We ran DFT (LDA) on a neutral Np vacancy in NpSbTe in P4/nmm (24-atom cell) (remark: doubtful) and found that its net spin moment of the cell is 24.88 μB.